Calculated properties

DFT-HSE06 gives WNi8 (I4/mmm) (-2.4% uniaxial strain along [100]) a DOS within ~0.2 eV of E_F of 0.520 states/eV per atom, an E_strain of 5.599 meV atom⁻¹ and a uniaxial normal stress (compression negative) of -7.398 GPa.